Simulation summary

vapor-phase ligand-exchange reaction of Hf(N(CH3)2)4 with SiCl4 to Hf(N(CH3)2)3Cl + SiCl3N(CH3)2 by PBE0-D3(BJ)//ωB97X-D3(BJ) (remark: not checked against measurements; a far lower saddle may exist) => 298 K activation enthalpy for the singlet channel measured from the separated-reactant asymptote -49.8 kJ/mol
the aqueous cleavage of the Si-N bond of Si(NH2)2(OH)-NH2 (a cluster model of silicon nitride) by two HF, 3 further explicit waters, etchant at 1 mol/L, its parts already together, associative path by DLPNO-CCSD(T)/CBS//B3LYP-D4 plus ωB97M-V/SMD solvation (remark: this method missed its lab check) => ΔG_RC relative to isolated reactants (T = 25 °C) -6.7 kJ/mol, G(TS1) − G(separated reactants) for Si–F formation at 25 °C 9.0 kJ/mol, free energy of intermediate 1 (adduct) at 25 °C with respect to the separated reactants -53.7 kJ/mol, G(TS2) − G(separated reactants) for H transfer at 25 °C -45.9 kJ/mol, ΔG of the second intermediate vs. separated reactants (adduct, 25 °C) -101.0 kJ/mol, ΔG‡ for Si-N bond cleavage via TS3 measured from the separated reactants at 25 °C -49.0 kJ/mol
Zr adatom on Al(100) by transition-state theory on RPBE with r2SCAN+rVV10's prefactor (remark: the same calculation in r2SCAN+rVV10 missed its lab check on barriers) => adatom hop rate per path along the easy diffusion direction at 25 °C 48 s⁻¹, adatom hop rate per path along the easy diffusion direction at 100 °C 7300 s⁻¹, adatom hop rate per path along the easy diffusion direction at 250 °C 2.2e+06 s⁻¹, adatom hop rate per path along the easy diffusion direction at 400 °C 5.3e+07 s⁻¹
ordered Hf0.5Zr0.5O2 [Pc], Al–N defect pair (Al_Hf–N_O), polar orthorhombic phase, Hf and Zr in alternate (001) planes, charge +1, spin 1/2, on the O site with 2 Hf and 1 Zr at a mean 2.11 Å, about C1 symmetry, nucleus: O with 1 Al at 1.92 Å and 2 Zr at 2.05 to 2.14 Å, 2.66 Å from the atom with the most spin by r2SCAN on HSE06 geometries (remark: in a test radical the isotropic part was over 25% off the all-electron value) => isotropic ¹⁷O hyperfine constant A_iso -6.76 MHz, A_dip(¹⁷O) (A∥ = A_iso + 2A_dip) -3.69 MHz
wurtzite AlN [P63mc], interstitial N, net spin 0 μB at charge +3 and 1 μB at charge +2 by r2SCAN meta-GGA (remark: one charge would lose its carrier to a band; one vibration describes it poorly; such values missed their lab check) => S (q = +3, from the q = +2 geometry) 9.2, ħΩ (charge +3, +3/+2 configuration coordinate) 72 meV, S (q = +2, from the q = +3 geometry) 18, ħΩ (charge +2, +3/+2 configuration coordinate) 80 meV
single Pd adatom at an A step (with a square microfacet) of Co(0001) by transition-state theory on r2SCAN+rVV10 with RPBE's prefactor (remark: this method missed its lab check on barriers; the prefactor is assumed, and may be tenfold off) => k_ex,down per path (T = 25 °C) 1.2e+10 s⁻¹, k_ex,down per path (T = 100 °C) 3.3e+10 s⁻¹
Ge–Si bond cleavage in GeH2(SiH3)-SiH3 (a cluster model of SiGe) by F⁻ in aqueous solution, no further explicit waters, etchant at 1 mol/L, direct path with no adduct by ωB97M-V/C-PCM//B3LYP-D4 (remark: this method missed its lab check; with so few waters the separated reactants lie too high, so the etchant seems too reactive) => ΔG_RC relative to isolated reactants (T = 25 °C) 16.6 kJ/mol, ΔG(separated reactants → product complex) at 25 °C 87.3 kJ/mol
amorphous Ga-Zn mixed oxide with a molar Ga-to-Zn ratio of 2:1, Ga atom (neighbours O at 1.86, 1.94, 1.98 and 2.03 Å; H at 1.86 Å; nearest metal Zn at 2.88 Å; 1.86 Å from the defect) with the most spin in its sphere at an O vacancy holding two H (charge +1; as H2; the missing O was bonded to 2 Ga and 2 Zn; nearest metals Ga at 2.2 Å, Ga at 2.3 Å, Zn at 2.3 Å, Zn at 2.4 Å and Zn at 3.4 Å) by LAK on r2SCAN geometries (remark: not checked against measurements; a learned potential made the glass; the isotropic part lacks core polarization; this form is never the stable one in HSE06) => a_iso for ⁶⁹Ga 1260 MHz, ⁶⁹Ga hyperfine tensor principal component with the smallest absolute value 1211 MHz, principal ⁶⁹Ga HFCC (middle in magnitude) 1216 MHz, largest-magnitude principal value of the ⁶⁹Ga hyperfine tensor 1355 MHz
gas-phase ligand exchange MoH2(EtCp)2 + SiH2Cl2 → MoH(EtCp)2Cl + SiH3Cl by transition-state theory with Eckart tunneling on PBE0-D3(BJ)//ωB97X-D3(BJ) (remark: not checked against measurements) => decadic logarithm of the reaction rate constant in cm³ per molecule per second at 100 °C in the high-pressure limit -31.7, decadic logarithm of the reaction rate constant in cm³ per molecule per second at 200 °C in the high-pressure limit -28.3, decadic logarithm of the reaction rate constant in cm³ per molecule per second at 300 °C in the high-pressure limit -26.1, decadic logarithm of the reaction rate constant in cm³ per molecule per second at 400 °C in the high-pressure limit -24.6
ordered GeSe0.25S0.75 [P-1], B substitutional on S, an ordered alloy, on the 2i site with 3 Ge neighbours at a mean 2.43 Å by r2SCAN+rVV10 (remark: this charge state isn't settled) => net atomic charge of B from Bader analysis, defect charge state +3 0.47 e, net atomic charge of B from Bader analysis, defect charge state +1 0.06 e, net atomic charge of B from Bader analysis, defect charge state -1 -0.59 e, net atomic charge of B from Bader analysis, defect charge state -3 -0.74 e
hafnium(IV) silicate [I41/amd], F–H defect pair (F_O–H_i), charge +1, spin 1/2, about C1 symmetry, nucleus: O with 1 Si at 1.64 Å, 1 H at 1.82 Å and 2 Hf at 2.14 to 2.29 Å, 1.82 Å from the atom with the most spin by DD-PBE0 on HSE06 geometries (remark: this charge is never the stable one) => isotropic ¹⁷O hyperfine constant A_iso -58.7 MHz, A_dip(¹⁷O) (A∥ = A_iso + 2A_dip) -20.7 MHz, ¹⁷O nuclear quadrupole coupling e²Qq/h -2.46 MHz, Voronoi spin population of the atom 0.117 electrons
amorphous In-Ga-Zn oxide (In:Ga:Zn = 2:3:1), O atom (bonded to 1 In and 2 Ga; 3.77 Å from the defect) at interstitial H (charge -1; as a hydroxyl; nearest metals Ga at 2.3 Å, Ga at 2.4 Å, In at 2.7 Å, In at 2.8 Å and In at 3.0 Å) by r2SCAN meta-GGA (remark: not checked against measurements; a learned potential made the glass; metals trap two of the electrons, and in HSE06 such forms are almost never as stable as charge +1; includes a lasting rearrangement of the glass; without the cell's charged background, about 0.2 eV higher per unit of positive charge; with the core hole its sign may differ) => initial-state O 1s core-level shift (CLS) from the mean O binding energy in the defect-free film -0.09 eV, initial-state contribution to the O 1s binding energy shift, referenced to the same atom with no defect present 0.17 eV